DFT results

2H delafossite copper aluminum dioxide, +4.5% shear, axes [1-100] and [0001]
functional: PET-MAD-S 1.6 (machine-learned potential)
strain energy: 3.107 meV/atom
shear stress component: 2.203 GPa

rhombohedral Cd2BiSbO6 (R-3)
functional: r²SCAN
strong-absorption edge at α = 10 × 10⁴ cm⁻¹: 3.224 eV
reflectance (589 nm): 16.46 %
real refractive index (589 nm): 2.365
589 nm extinction coefficient: 0.000
real refractive index (193 nm): 1.949
193 nm extinction coefficient: 1.023

hexagonal ZrS2 (zirconium disulphide) (P63mc), -1% biaxial strain parallel to (0001)
functional: HSE06+D3
out-of-plane strain normal to (0001): 0.471 %

Ti2CoSb (P21/m)
functional: PET-OMat-S (machine-learned potential)
remark: without LO-TO splitting
highest optical phonon frequency at Γ: 280 cm-1